[HSE06+BSE] CaCdAl8O14 in C2: 589 nm refractive index with excitonic contributions included = 1.755